## NaRhSe2 [R-3m]
PET-OMat-S (machine-learned potential) results
remark: without LO-TO splitting
highest optical phonon frequency at Γ: 222 cm⁻¹

## Co2NiIrAl4 [Pmm2]
DFT-PBEsol results
remark: without LO-TO splitting
highest optical phonon frequency at Γ: 404 cm⁻¹